Computed values

Pmc21 AlInN2(110) [wurtzite (10-10)] on P21/c HfO2(10-1)
functional: r2SCAN+rVV10 with HSE06 band edges
Ev(film) - Ev(substrate): 1.02 eV
Ec(film) - Ec(substrate): -2.13 eV

Pm-3m BaSnO3 (100)/P42/m PdS (001) interface
functional: r2SCAN+rVV10 with HSE06 band edges
Ev(film) - Ev(substrate): -1.28 eV
Ec(film) - Ec(substrate): 0.427 eV

Fm-3m NaI (110)/F-43m ScAuSn (110) interface, coincidence cell 2
functional: r2SCAN+rVV10 with HSE06 band edges
Ev(film) - Ev(substrate): -3.42 eV
Ec(film) - Ec(substrate): 0.897 eV

P-3m1 La2O3 (0001)/I41/a SrWO4 (112) interface
functional: r2SCAN+rVV10 with HSE06 band edges
Ev(film) - Ev(substrate): 1.38 eV
Ec(film) - Ec(substrate): 0.708 eV

P-3m1 BaMg2P2 (0001)/Fd-3m Si (111) interface, coincidence cell 2
functional: r2SCAN+rVV10 with HSE06 band edges
Ev(film) - Ev(substrate): -1.16 eV
Ec(film) - Ec(substrate): -0.521 eV

F-43m CdTe(110) on P42/nmc HgI2(001)
functional: r2SCAN+rVV10 with HSE06 band edges
Ev(film) - Ev(substrate): 0.946 eV
Ec(film) - Ec(substrate): 0.468 eV

Fm-3m MgS(100) on R3m GeTe(11-20)
functional: r2SCAN+rVV10 with HSE06 band edges
Ev(film) - Ev(substrate): -1.33 eV
Ec(film) - Ec(substrate): 1.80 eV

Fm-3m NaBr(100) on Cmcm SnSe(010)
functional: r2SCAN+rVV10 with HSE06 band edges
Ev(film) - Ev(substrate): -2.72 eV
Ec(film) - Ec(substrate): 2.12 eV

Pnma YScO3(100) on Amm2 BaTiO3(010), fit 2
functional: r2SCAN+rVV10 with HSE06 band edges
Ev(film) - Ev(substrate): -0.0535 eV
Ec(film) - Ec(substrate): 2.73 eV

Pa-3 MgTe2 (100)/Pca21 HfO2 (100) interface
functional: r2SCAN+rVV10 with HSE06 band edges
Ev(film) - Ev(substrate): 3.56 eV
Ec(film) - Ec(substrate): -0.735 eV

Fm-3m Xe(100) on Fm-3m PbTe(100)
functional: r2SCAN+rVV10 with HSE06 band edges
Ev(film) - Ev(substrate): -3.40 eV
Ec(film) - Ec(substrate): 3.18 eV

Fm-3m SrSe (100)/F-43m SiC (110) interface, coincidence cell 2
functional: r2SCAN+rVV10 with HSE06 band edges
Ev(film) - Ev(substrate): -0.419 eV
Ec(film) - Ec(substrate): 0.297 eV

P42/mnm SnO2(101) on P63/mmc WSe2(0001)
functional: r2SCAN+rVV10 with HSE06 band edges
Ev(film) - Ev(substrate): -2.66 eV
Ec(film) - Ec(substrate): -1.22 eV

P-43m Cu3VSe4 (110)/P63/m Si3N4 (10-10) interface
functional: r2SCAN+rVV10 with HSE06 band edges
Ev(film) - Ev(substrate): 1.30 eV
Ec(film) - Ec(substrate): -2.80 eV

P63mc BeO (10-10)/I4/mmm Rb2CaH4 (001) interface
functional: r2SCAN+rVV10 with HSE06 band edges
Ev(film) - Ev(substrate): -1.15 eV
Ec(film) - Ec(substrate): 4.02 eV

P-3m1 SnSe2 (0001)/P-3m1 MgBr2 (0001) interface, coincidence cell 2
functional: r2SCAN+rVV10 with HSE06 band edges
Ev(film) - Ev(substrate): 1.49 eV
Ec(film) - Ec(substrate): -2.70 eV

Fm-3m KF (100)/Fd-3m Ca2Ta2O7 (100) interface
functional: r2SCAN+rVV10 with HSE06 band edges
Ev(film) - Ev(substrate): -2.39 eV
Ec(film) - Ec(substrate): 2.30 eV

P-3m1 MgI2(01-11) on P4/nmm NdOCl(001)
functional: r2SCAN+rVV10 with HSE06 band edges
remark: 4f levels left out
Ev(film) - Ev(substrate): 1.50 eV
Ec(film) - Ec(substrate): -0.297 eV

Fm-3m KCl(100) on R-3 Y6WO12(01-12)
functional: r2SCAN+rVV10 with HSE06 band edges
Ev(film) - Ev(substrate): -1.89 eV
Ec(film) - Ec(substrate): 0.287 eV

Fd-3m La2Hf2O7 (110)/I4/mmm Ba2ZrS4 (110) interface
functional: r2SCAN+rVV10 with HSE06 band edges
Ev(film) - Ev(substrate): -1.40 eV
Ec(film) - Ec(substrate): 3.14 eV

F-43m GaAs (111)A/P21/m Zn3Mo2O9 (001) interface, coincidence cell 2
functional: r2SCAN+rVV10 with HSE06 band edges
Ev(film) - Ev(substrate): 3.06 eV
Ec(film) - Ec(substrate): -0.0385 eV

Pnma SrHfO3(010) on Pbam PbZrO3(001)
functional: r2SCAN+rVV10 with HSE06 band edges
Ev(film) - Ev(substrate): -0.920 eV
Ec(film) - Ec(substrate): 1.29 eV

I4/mmm RbAgO (110)/P63mc CdSe (10-10) interface
functional: r2SCAN+rVV10 with HSE06 band edges
Ev(film) - Ev(substrate): 0.378 eV
Ec(film) - Ec(substrate): 1.80 eV

Fm-3m BaF2 (110)/I41/amd LuPO4 (100) interface
functional: r2SCAN+rVV10 with HSE06 band edges
Ev(film) - Ev(substrate): -1.49 eV
Ec(film) - Ec(substrate): -0.949 eV